With r2SCAN meta-GGA, we obtain for Cd$_{2}$Tm (space group P6/mmm) a wavelength (dip in reflectance) of 490 nm and a reflectance (dip in reflectance) of 41 %.